Simulation summary

Rb<sub>2</sub>Na<sub>2</sub>SeTe (P4mm) by PET-OMAD-S (machine-learned potential) → bulk modulus 18 GPa
NbPt<sub>2</sub>S<sub>3</sub>Se<sub>3</sub> (Cm) by rVV10 → density of states within about 0.2 eV of the Fermi level 0.412 states/eV per atom, shear modulus (Hill average) 23.34 GPa, Young's modulus (Hill average) 59.44 GPa, Poisson's ratio (Hill average) 0.273
VPd<sub>3</sub> (P4/mmm) by DFT (PBEsol) → density of states within about 0.4 eV of the Fermi level 0.984 states/eV per atom, highest zone-centre vibration of the computed cell 269.4 cm⁻¹
HfNb<sub>2</sub>Al (P4/mmm) by WC → density of states within about 0.2 eV of the Fermi level 0.961 states/eV per atom, mean Fermi velocity 3.128 10⁵ m/s
ZrSe<sub>2</sub> (P6<sub>3</sub>mc) by optB88-vdW → volume 26.2 Å³/atom
Ti<sub>4</sub>S<sub>3</sub>O<sub>3</sub> (C2) by SevenNet-l3i5 (machine-learned potential) (remark: doubtful: the cell and its end members may not have kept one structure) → energy of mixing from Ti2O3 and Ti2S3 in the Immm structure 75.52 meV/atom
SrAg<sub>5</sub> (F-43m), under 1 GPa by DFT (r2SCAN) (remark: doubtful) → density of states within about 0.2 eV of the Fermi level 0.469 states/eV per atom
α-SnS, under 3 GPa by PBEsol on HSE06 bands + SOC → electron mobility at 300 K (mean over directions) 382.2 cm²/(V s), hole mobility at 300 K (mean over directions) 197.8 cm²/(V s) [experiment: SnS (Pnma): electron mobility = 8.3 cm²/(V s) (polycrystal, n-type, grain-boundary scattering present); SnS (orthorhombic, distorted NaCl, Pnma) at ambient pressure: hole mobility = 90 cm²/(V s) (300 K)]
AgIn3P2Se2 (P-4m2) by DFT (LDA) → shear modulus (Hill average) 19.85 GPa, Young's modulus (Hill average) 53.94 GPa, elastic constant C11 97.83 GPa, elastic constant C12 36.99 GPa, elastic constant C13 54.68 GPa, elastic constant C33 84.40 GPa
AgRhSe<sub>2</sub> (R3m) by PET-MAD-S 1.6+D3(BJ) (machine-learned potential) → volume 20.5 Å³/atom
PtCd<sub>5</sub> (P-62m), at the lattice parameters of PtAg<sub>5</sub> by DFT (r2SCAN) → resistivity times mean free path, ρλ (along c) 9.660 10⁻¹⁶ Ω m²
VRuAs (F-43m) by DFT (r2SCAN) → shear modulus (Hill average) 62.68 GPa, Young's modulus (Hill average) 170.1 GPa, elastic constant C11 264.9 GPa, elastic constant C12 165.0 GPa, elastic constant C44 72.93 GPa
InZr2Ti (P4/mmm) by OFR2 → volume 20.9 Å³/atom
MgVGe (P4/nmm), under 2 GPa by r2SCAN+SOC → density of states within about 0.2 eV of the Fermi level 0.515 states/eV per atom
MgZrRhCu (F-43m) by DFT (PBEsol) → resistivity at 300 K 33.3 μΩ cm
HfNi<sub>2</sub>P<sub>2</sub> (P-3m1) by DFT (r2SCAN) → shear modulus (Hill average) 73.60 GPa, Young's modulus (Hill average) 194.0 GPa, elastic constant C11 273.3 GPa, elastic constant C12 109.2 GPa, elastic constant C13 139.5 GPa, elastic constant C33 276.5 GPa
AgAlGe (F-43m) by PET-OMAD-S (machine-learned potential) → volume 19.0 Å³/atom
MgCdZn<sub>3</sub>O<sub>5</sub> (R3m) by DFT (PBEsol) → hole mass (harmonic mean over directions) 0.518 m_e, shear modulus (Hill average) 32.30 GPa, Young's modulus (Hill average) 89.40 GPa, elastic constant C11 182.5 GPa, elastic constant C12 99.30 GPa
V<sub>2</sub>Rh<sub>3</sub> (Immm) by DFT (r2SCAN) → lowest optical phonon at the zone centre (negative if imaginary) 92.93 cm⁻¹
TaPd6Sn (P4/mmm) by HISS → calculated band gap 0.00 eV
emplectite CuBiS<sub>2</sub> by SOGGA → calculated band gap 0.50 eV [experiment: band gap = 1.65 eV]
Sc<sub>2</sub>SiGeS<sub>6</sub> (R3) by HSE06+D3(BJ) → formation energy -1.44 eV/atom
PSeCl (P3m1) by PBEsol+D3 → elastic constant C13 16.17 GPa, elastic constant C33 43.52 GPa, elastic constant C44 14.87 GPa, Poisson's ratio (Hill average) 0.243
NbWMo<sub>2</sub> (P4/mmm) by rSCAN → volume 16.2 Å³/atom